DFT results

When GaScSi2O7 (space group C2) is calculated with PBEsol, the mean distance d$_{avg}$ of the 6 nearest atoms from the Ga site is 2.004 Å.